DFT results

Task: estimate the DFT (LDA) result for SnGeSi2O8 [#71].
Answer: computed smallest direct gap 2.600 eV